When BiMg$_{2}$GaS$_{5}$ in P3m1 (gap: HSE06, wavelength: 500, thickness: 500) is calculated with r2SCAN with independent particles and HSE06's gap, the α(500 nm) is 1.03 per μm, the theoretical maximum solar cell efficiency for a film 500 nm thick is 13.7 % and the ion-clamped dielectric constant within the independent-particle approximation (IPA) is 6.76.